DFT results

We ran r2SCAN on Cs2MnCrS4 [C2] and found that its cell volume per atom is 32 A^3/atom.